ferroelectric Pca2_1 Hf0.5Zr0.5O2(001) film sandwiched between Mo(110) electrodes under short-circuit conditions, 8 cation planes thick, ordered alloy, bcc Mo strained to fit the film, abrupt single-domain model, polarization counted from cubic fluorite, with 1/2 O added and 1/2 H added for each outermost cation at its top interface, polarized toward the top interface
functional: LDA on r2SCAN+rVV10 geometries
remark: not checked against measurements
change in conduction band offset at the top electrode relative to the stoichiometric interface: 0.10 eV